Simulation summary

HSE06+D3(BJ) run on O dangling bond with a single Hf back neighbor near the interface of an amorphous HfO₂ film on monolayer MoS₂, 2.0 Å into the amorphous HfO2 from interface 1 (remark: one site in one model) finished: total spin moment in charge state +1 = 0.00 μB, minimum bond length at the O atom (O–O bond), charge state +1 = 1.44 angstrom, IAO atomic charge of O for the defect in charge state +1 = -0.43 e